At the DFT (r2SCAN) level, an O atom (bonded to 1 In and 3 Zn; 3.25 Å from the defect) (the lower in shift of 2 such) at an O vacancy holding one H (charge +1; as H on metal; the missing O was bonded to 1 In and 3 Zn; nearest metals Zn at 2.0 Å, Zn at 2.1 Å, In at 2.4 Å, Zn at 2.8 Å and Zn at 3.4 Å) in amorphous In-Zn-O with In:Zn = 1:3 (remark: not checked against measurements; a learned potential made the glass; without the cell's charged background, about 0.2 eV higher per unit of positive charge; with the core hole its sign may differ) shows an initial-state O 1s binding-energy shift (relative to its element's mean in the defect-free film) of 0.20 eV and an initial-state O 1s binding-energy shift (relative to the same atom without the defect) of -0.02 eV.
According to ωB97M-V//ωB97X-D3(BJ), the abstraction ScCl$_{3}$(g) + GeH$_{3}$(g) → ScCl$_{2}$(g) + GeH$_{3}$Cl(g) (remark: this method missed its lab check on activation energies; the saddle lies below the separated products) has an activation enthalpy at 298 K (from separated reactants, doublet path) of 5.6 kJ/mol.
According to DFT (LDA), P42/nmc tetragonal HfO$_{2}$, Gd on 12.5% of cation sites, compensating O vacancies on 3.12% of O sites (film constrained in plane to the (001) net of the polar phase, biaxially strained by 0%, own lowest-energy orientation, alloy modeled by one Hf$_{28}$Gd$_{4}$O$_{62}$ SQS) (remark: the same calculation in r2SCAN+rVV10 missed its lab check; the tetragonal cell is distorted, and is tetragonal only on average) has an energy relative to the polar Pca21 film of -5.2 meV per formula unit.
At the r²SCAN+rVV10 with HSE06 band edges level, Se-site O (OSe) in ordered GeSe$_{0.25}$S$_{0.75}$ in P$\bar{1}$, #2 (ordered alloy, chemical potentials referenced to the elemental phases) (remark: not checked against measurements) shows a formation energy with Fermi level in mid gap of -1.43 eV and a most stable charge with Fermi level in mid gap of 0.00 e.
At the DFT (r2SCAN) level, an O atom (bonded to 3 In; to 3 In and 1 Zn without the defect; 3.06 Å from the defect) at interstitial H (charge -1; as H on metal; nearest metals In at 1.9 Å, In at 2.0 Å, Zn at 2.7 Å, In at 2.9 Å and In at 3.5 Å) in amorphous In-Zn-O with In:Zn = 5:1 (remark: not checked against measurements; a learned potential made the glass; usually not the lowest form at this charge; includes a lasting rearrangement of the glass; without the cell's charged background, about 0.2 eV higher per unit of positive charge; with the core hole its sign may differ) shows an initial-state O 1s binding-energy shift (relative to its element's mean in the defect-free film) of -0.54 eV and an initial-state O 1s binding-energy shift (relative to the same atom without the defect) of -0.30 eV.
According to transition-state theory on ωB97M-V//r²SCAN+rVV10, the reaction AsH3(g) + CH3* → AsH2* + CH4(g) (exchange with a surface group; the molecule's H atom bonds to the surface group's C atom, and the rest of the molecule stays on the surface) at a surface Ga atom on otherwise adsorbate-free GaSb(110) surface (neighbouring Sb atom carrying H, lateral cell area 1.58 nm²) (remark: not checked against measurements) has a log10 of the rate of crossing the barrier in s⁻¹ (from the gas at 1 Torr, per free site, 400 °C) of -3.2, a log10 of the rate of crossing the barrier in s⁻¹ (from the gas at 1 Torr, per free site, 550 °C) of -2.2, a log10 of the rate of crossing the barrier in s⁻¹ (from the gas at 1 Torr, per free site, 700 °C) of -1.6, a log10 of the rate constant of crossing the barrier in s⁻¹ (from the adsorbed state, 400 °C) of 2.0, a log10 of the rate constant of crossing the barrier in s⁻¹ (from the adsorbed state, 550 °C) of 3.7 and a log10 of the rate constant of crossing the barrier in s⁻¹ (from the adsorbed state, 700 °C) of 4.9.
According to rev-vdW-DF2, Nb_5 on the (101) face of α-cristobalite SiO$_{2}$, single silanol number 4.9 OH/nm² (lowest total energy among the structures sampled, no cluster-surface reaction) (remark: the same calculation in r2SCAN+rVV10 missed its lab check; may include a change of the surface itself; rests on an intact structure that is metastable against reacting with the surface) has a binding energy per atom against isolated adatoms (positive if bound) of 3.57 eV, an energy to detach one atom as an isolated adatom of 5.12 eV, an energy per atom relative to the bulk metal of 2.73 eV and an energy to split into adsorbed clusters of 3 and 2 atoms of 4.91 eV.
At the DFT (r2SCAN) level, an In atom (bonded to 5 O; to 6 O without the defect; 2.83 Å from the defect) at interstitial H (charge -1; as a hydroxyl; nearest metals In at 2.5 Å, In at 2.6 Å, Ga at 2.6 Å, In at 2.6 Å and In at 2.8 Å) in amorphous In-Ga-Zn oxide (In:Ga:Zn = 3:2:1) (remark: such values missed their lab check, which had only other elements; a learned potential made the glass; it may ionize in a larger cell; metals trap two of the electrons, and in HSE06 such forms are almost never as stable as charge +1) shows a quadrupole coupling C_Q of ¹¹⁵In of -120 MHz and a field-gradient asymmetry η of 0.78.
At the hybrid DFT (HSE06) level, Sc-site Ba (BaSc) in cubic scandia in Ia$\bar{3}$, #206 (8a site, CN = 6 (O), d$_{avg}$ = 2.12 Å) (remark: the host's gap may be too narrow; not checked against measurements) shows a transition level above valence band (+1/-1) of 1.20 eV and a transition level below conduction band (+1/-1) of 4.52 eV.
At the r²SCAN+rVV10//rev-vdW-DF2 level, solid Al(C13H25N2)(Me)2 (C13H25N2 has SMILES CC(=CC(C)=NC(C)(C)C)[N-]C(C)(C)C) (molecular crystal, space group Fdd2, 2 formula units per primitive cell) (remark: the same calculation in rev-vdW-DF2 missed its lab check on differences between like compounds) shows a static sublimation energy (no vibrations) of 118.2 kJ/mol and a sublimation enthalpy at 298 K (estimated as the static energy minus 2RT) of 113.3 kJ/mol.
According to PBEsol (partly with r²SCAN force constants) + T-matrix and Boltzmann transport, C-site Sn (SnC) in 3C-silicon carbide (charge state +3, 3 unpaired electrons, free-carrier scattering neglected, defect concentration 1 × 10²⁰ cm⁻³) (remark: the same calculation in r2SCAN missed its lab check on dopants that give free carriers; the defect's scattering is probably a little low; leaves out scattering by the defect's spin or reorientation; may not be converged in the phonon mesh; from a small supercell, whose images affect the defect strongly) has a lattice thermal conductivity at 300 K (with only the defect's force-constant change) of 226 W/(m K).
At the r²SCAN+rVV10 level, an unsupported (001) nanosheet comprising 6 cationic layers of m-Hf$_{0.5}$Zr$_{0.5}$O$_{2}$ (P21/c) (Hf/Zr alternating planes, 2×1 cell, bare surfaces, 1 Mg_Hf and 1 V_O per 53 Å² cell, dopants in the subsurface cation layer of the face whose vacuum level was lower before doping) (remark: not checked against measurements) shows a solution energy (taking up rock-salt MgO and giving off monoclinic HfO2) of 0.963 eV per Mg and a change on doping in the vacuum-level step (face with the higher vacuum level before doping minus face with the lower vacuum level before doping) of -0.48 eV.
According to HSE06 on r²SCAN geometries, a Ga atom (bonded to 5 O; 3.73 Å from the defect) at interstitial H (charge +1; as a hydroxyl; nearest metals Ga at 2.3 Å, Ga at 2.6 Å, Ga at 2.7 Å, Ga at 2.7 Å and Ga at 2.9 Å) in amorphous Ga$_{2}$O$_{3}$ (remark: such values missed their lab check; a learned potential made the glass) has a quadrupole coupling C_Q of ⁷¹Ga of -11.9 MHz.
According to r²SCAN on r²SCAN+rVV10 geometries, the adsorbed product of the step AlMe3 → AlMe2* + Me* on bare GaAs (110) substrate (0.74 nm⁻² coverage) (remark: the product may have lower forms) has a shift of the vacuum level by the adsorbate (relative to the adsorbate-free surface) of -0.18 eV.
At the hybrid DFT (HSE06) level, Al-site Co (CoAl) in aluminum nitride (total magnetic moment 4 μB for q = 0 and 3 μB for q = -1) shows a mass-weighted displacement ΔQ between the charge states (0/-1) of 0.82 amu^½ Å and a largest displacement of an atom between the charge states (0/-1) of 0.10 Å.
According to optB88-vdW//rev-vdW-DF2, Ta(CH$_{3}$O)$_{4}$(NH)* → Ta(CH$_{3}$O)$_{4}$* + NH* on TaN(10$\bar{1}$1) (ε phase, N-term.) (remark: the same calculation in rev-vdW-DF2 missed its lab check) has an activation barrier from the adsorbed reactant of 0.28 eV.